Formula, Space group, Theory, Bulk elastic modulus [GPa]
Ba3Pt4Sb4, #71, r2SCAN+rVV10, 79
Tb2Cu2In, #127, r²SCAN, 78
MgHf4Zn5, P4/mmm, r²SCAN, 105
Sr8P5Te, #82, r2SCAN+rVV10, 43